DFT results

Crystal, Symmetry, Case, Method, Remark, ¹¹⁹Sn isotropic hyperfine parameter [MHz], Anisotropic part (A∥ − a)/2 of the ¹¹⁹Sn hyperfine interaction [MHz]
rutile SnO2, P42/mnm, "Mn on Sn's site, charge 0, spin 3/2, about D2h symmetry, nucleus: Sn with 6 O at 2.05 to 2.09 Å, 3.67 Å from the atom with the most spin, mean of 4 alike", DD-PBE0 on HSE06 geometries, the isotropic part lacks core polarization, -14.9, -0.88